{"formula": "triclinic TlC3H2S", "sg": "P-1", "case": "electrons as charge carriers", "xc": "r2SCAN + SOC", "peak relaxation-time-normalized power factor at room temperature [×10¹⁰ W/(m K² s)]": 10, "peak relaxation-time-normalized power factor at 600 K [×10¹⁰ W/(m K² s)]": 25, "peak relaxation-time-normalized power factor at 900 K [×10¹⁰ W/(m K² s)]": 35}
{"formula": "orthorhombic barium thulium sulfide (BaTm2S4)", "sg": "Pnma", "xc": "r2SCAN+rVV10", "mean on-site interatomic force constant (IFC) for Ba [N/m]": 83, "mean on-site interatomic force constant (IFC) for Tm [N/m]": 141, "mean on-site interatomic force constant (IFC) for S [N/m]": 108}
{"formula": "orthorhombic manganese oxide (Mn3O4)", "sg": "Pbcm", "case": "T = 600 K", "xc": "r2SCAN+U", "median MFP of heat-carrying phonons [nm]": 4.0, "median velocity of the phonons responsible for heat conduction [km/s]": 3.0, "median lifetime of heat-carrying phonons [ps]": 1.2}
{"formula": "monoclinic Al2Cu2S3Te", "sg": "C2", "xc": "r²SCAN", "remark": "signs depend on the cell's orientation", "second harmonic generation (SHG) coefficient d22 [pm/V]": -9.57, "second harmonic generation (SHG) coefficient d16 [pm/V]": -8.52, "second harmonic generation (SHG) coefficient d14 [pm/V]": -2.42, "second harmonic generation (SHG) coefficient d23 [pm/V]": 1.55}
{"formula": "Mg2NiWO6", "sg": "R3", "case": "at 600 K", "xc": "r2SCAN+U", "κ_lat [W m-1 K-1]": 3.5, "isotope-pure lattice thermal conductivity (LTC) [W m-1 K-1]": 3.5, "phonon thermal conductivity for a grain size of 100 nm [W m-1 K-1]": 2.6, "lattice thermal diffusivity [mm²/s]": 0.95, "heat capacity at constant volume (Cv) [MJ/(m³ K)]": 3.65, "heat-capacity-weighted anharmonic phonon linewidth as a percentage of frequency": 4.4}
{"formula": "Ag2ScAlO4", "sg": "P-3m1", "xc": "r²SCAN", "phonon cut-off frequency ν_max [cm-1]": 753, "highest Γ-point LO phonon wavenumber [cm-1]": 753, "arithmetic mean of the phonon frequencies [cm-1]": 342, "Debye temperature from the first moment of the phonon density of states [K]": 657, "largest phonon band gap [cm-1]": 0, "zero-point energy (ZPE) [meV/atom]": 63.7}
{"formula": "triclinic CuO11P4", "sg": "P-1", "xc": "HSE06", "ε_inf": 2.57, "optical refractive index": 1.60, "birefringence": 0.032, "below-gap reflectance": 0.054, "electronic polarizability volume [Å³ per formula unit]": 16.1}
{"formula": "BaY2O4", "sg": "Cmcm", "case": "electrons", "xc": "r2SCAN + SOC", "peak relaxation-time-normalized power factor at room temperature [×10¹⁰ W/(m K² s)]": 3.7, "peak relaxation-time-normalized power factor at 600 K [×10¹⁰ W/(m K² s)]": 10, "peak relaxation-time-normalized power factor at 900 K [×10¹⁰ W/(m K² s)]": 19}